{"formula": "tetragonal HfGe2", "sg": "#141", "case": "(116) slab", "xc": "DFT-r2SCAN", "r2SCAN-calculated energy of nondissociative adsorption of H2 [eV]": -0.44}
{"formula": "C15b MgCu4Sn", "case": "(111) slab", "xc": "DFT-r2SCAN", "r2SCAN-calculated energy of nondissociative adsorption of H2 [eV]": -0.06}
{"formula": "triclinic Mn2Cr5SbO12", "sg": "#2", "case": "(001) slab", "xc": "DFT-r2SCAN", "r2SCAN-calculated energy of nondissociative adsorption of H2 [eV]": -0.27}
{"formula": "MnCr2O4", "sg": "Fd-3m", "case": "(311) surface", "xc": "DFT-r2SCAN", "r2SCAN-calculated energy of nondissociative adsorption of H2 [eV]": -0.18}